Computed values

At the GGA-PBE level, TiVO4 (P21/m) shows a largest single-site spin moment (m_max) of 0.928 Bohr magnetons.
At the GGA-PBEsol level, CrN (I4/mmm) (+1.2% biaxial strain in the (001) plane) shows a largest single-site spin moment (m_max) of 2.123 Bohr magnetons. Experiment gives unstrained CrN (orthorhombic, Pnma) an ordered moment of 2.4 μB (for Cr).
At the r²SCAN level, F7FeLi4 (F-43m) shows a largest single-site spin moment (m_max) of 4.320 Bohr magnetons.
According to r²SCAN, MnO (R-3m) has a largest single-site spin moment (m_max) of 4.430 Bohr magnetons. In the lab, MnO (R-3m) shows an ordered moment of 4.7 μB (NaCl type, rhombohedrally distorted, for Mn).
At the GGA-PBE level, CoLuSn4 (Cmmm) shows a largest single-site spin moment (m_max) of 0.000 Bohr magnetons.
According to PBE+U, BaC2MnO6 (R-3c) has a largest single-site spin moment (m_max) of 4.650 Bohr magnetons.
According to GGA-PBE, As6Co16SiTi6 (Fm-3m) has a largest single-site spin moment (m_max) of 0.000 Bohr magnetons.
At the GGA-PBE level, Li2MnO2F (Cc) (+2% biaxial strain in the (001) plane) shows a largest single-site spin moment (m_max) of 3.575 Bohr magnetons.
At the GGA-PBE level, MnPb4S2Te3 (C2/m) (+2% (001) biaxial strain) shows a largest single-site spin moment (m_max) of 4.681 Bohr magnetons.
At the HSE03 level, TiHf2NbO8 (C2/m) shows a largest single-site spin moment (m_max) of 0.666 Bohr magnetons.
According to TPSS, MnRh2O4 (Fd-3m) has a largest single-site spin moment (m_max) of 4.238 Bohr magnetons.
According to r²SCAN, Cu2V3NbO8 (R-3m) has a largest single-site spin moment (m_max) of 1.830 Bohr magnetons.
According to GGA-PBE, NiTe (P63/mmc) (at the lattice parameters of CrTe) has a largest single-site spin moment (m_max) of 0.000 Bohr magnetons.
At the r²SCAN level, Co7InO12 (Im-3) shows a largest single-site spin moment (m_max) of 1.900 Bohr magnetons.
According to GGA-PBEsol, Ba2AsVO6 (Amm2) (remark: doubtful: the k-mesh, or the interpolation on it, may be too coarse) has a largest single-site spin moment (m_max) of 0.458 Bohr magnetons.
At the GGA-PBE level, NiCoIn (P63/mmc) (at 4 GPa) (remark: doubtful) shows a largest single-site spin moment (m_max) of 0.710 Bohr magnetons.
At the HSE level, CdCu2O4Sn (P-3m1) shows a largest single-site spin moment (m_max) of 0.215 Bohr magnetons.
According to PBE0, AgCrSe2 (R3m) (-0.5% (0001) biaxial strain) has a largest single-site spin moment (m_max) of 3.009 Bohr magnetons. Experimentally, unstrained AgCrSe2 (R3m) has an ordered moment of 2.55 μB (for Cr, powder neutron diffraction).
At the PBE+U level, HfMnO6Sr2 (P4/mmm) (uniaxially strained by -3% along [001]) (remark: not the ground state) shows a largest single-site spin moment (m_max) of 3.350 Bohr magnetons.
According to HSE, NiAs-type CrTe (uniaxially strained by +1% along [11-20]) has a largest single-site spin moment (m_max) of 3.924 Bohr magnetons. In experiments on unstrained CrTe (NiAs type, P63/mmc), the ordered moment is 2.45 μB (for Cr).
According to r²SCAN, Ca2O6SeV (I4/m) has a largest single-site spin moment (m_max) of 0.930 Bohr magnetons.
At the HSE level, a sheet of VS2 shows a largest single-site spin moment (m_max) of 1.048 Bohr magnetons.
According to HSE, corundum O3V2 (R-3c) (uniaxially strained by +2.4% along [0001]) has a largest single-site spin moment (m_max) of 1.521 Bohr magnetons. Experiment gives unstrained O3V2 (R-3c) an ordered moment of 1.2 μB (for V).
According to GGA-PBE, CaNi4Sb12 (Im-3) has a largest single-site spin moment (m_max) of 0.000 Bohr magnetons.